First-principles data

Formula, Symmetry, System, Functional, Remark, Calculated band gap [eV], observed
CuGePS, R3m, -, HSE06, -, 0.65, -
K₂MnCl₄Br₂, I4/mmm, -1.2% [001] uniaxial strain, HSE06, -, 1.27, -
Mn6RuPd, Pm-3, on the lattice of V6RuPd, r2SCAN+rVV10, doubtful, 0.00, -
Ca2SiSe4, P21/m, on the lattice of Ca2SiS4, HSE06, -, 2.33, -
SnTeS₄, P2/m, under +4.5% shear between [100] and [010], GW (G0W0 from r2SCAN), -, 1.37, -
CdGeCl₄, C2/m, with the lattice vectors of CdGeBr₄, HSE06, -, 4.00, -
AuAg₄CuSn₄, Pm, -, PBEsol, -, 0.00, -
BaSrBi4O12, C2/m, +0.8% biaxial strain in the (001) plane, DSH, -, 3.76, -
KRb₅Ag₂Br₄, C2/m, -2.25% [100] uniaxial strain, PBEsol, -, 1.94, -
BaAg2ZnSb, Imm2, -, HSE06, -, 0.00, -
HgO, F4̄3m, -, r2SCAN-L, -, 0.00, HgO (Pnma): band gap 2.15 eV (300 K)
Pb₂BiNbO₆, C2/m, -, r²SCAN, -, 2.07, -
SrBa₃Ti₄O₁₂, Amm2, -, optB88-vdW, -, 1.82, -
cubic double perovskite Ba₂FeMoO₆, -, -, HSE06, doubtful, 0.00, -
Ba2CuO3, Immm, +2.4% uniaxial strain along [010], PBEsol+DMFT, -, 0.00, -
C2H6Cl2SSe, P21, -, GLLB-SC, -, 4.63, -
C₂₆H₁₆O₂, P2₁/c, +3% isotropic strain within the (010) plane, rVV10, -, 1.80, -
InAl₃Se₄, P6₃mc, with the lattice vectors of InAl₃Te₄, HSE06+D3(BJ), -, 1.21, -
HgMnTe₂, P3m1, -, HSE06, not the ground state; doubtful, 0.72, -
YAg₄Ga, Cmmm, -, HSE06, -, 0.00, -
HfSi, P6₃/mmc, -, HSE06, -, 0.00, -
HfNiGa, P6̄2m, +1% [0001] uniaxial strain, SCAN, -, 0.00, -
Cu₂C₃S₃, P1̄, at p = 6 GPa, HSE06, -, 0.00, -
AuHg₂AlSe₄, I4̄2m, -, PBEsol+D3(BJ), -, 0.00, -